DFT results

Within r2SCAN+U, FeMn2O6Sb in P2_1/c is found to have a theoretical band gap of 1.8 eV.